{"compound": "CsTlHfO3", "space_group": "I4mm", "method": "r²SCAN", "volume per atom [Å³/atom]": 22.4}
{"compound": "Y2AlGe2", "space_group": "P4/mbm", "method": "GGA-PBE", "volume per atom [Å³/atom]": 21.4}
{"compound": "C1 Ca1 Fe3", "space_group": "Pm-3m", "method": "r²SCAN", "volume per atom [Å³/atom]": 13.4}
{"compound": "Be22 Re1", "space_group": "Fd-3m", "method": "r²SCAN", "volume per atom [Å³/atom]": 8.2}
{"compound": "Fe1 Ni1 O2", "space_group": "C2/m", "method": "r2SCAN+U+rVV10", "volume per atom [Å³/atom]": 9.6}
{"compound": "Be1 N2 Sr2", "space_group": "C2/m", "method": "r²SCAN", "volume per atom [Å³/atom]": 17.8}
{"compound": "SnReF6", "space_group": "R-3", "method": "r²SCAN", "volume per atom [Å³/atom]": 16.3}
{"compound": "Si1 Sn2 Ti5", "space_group": "I4/mcm", "method": "r²SCAN", "volume per atom [Å³/atom]": 17.4}
{"compound": "layered LiFeO2", "space_group": "R-3m", "method": "r2SCAN+U", "volume per atom [Å³/atom]": 8.5}
{"compound": "Ta3BN", "space_group": "Pnma", "method": "r²SCAN", "volume per atom [Å³/atom]": 12.5}
{"compound": "Al1 I1 Se1", "space_group": "Pmn21", "method": "r²SCAN", "volume per atom [Å³/atom]": 33.3}
{"compound": "O7 Ta10", "space_group": "I4/mmm", "method": "GGA-PBE", "volume per atom [Å³/atom]": 13.5}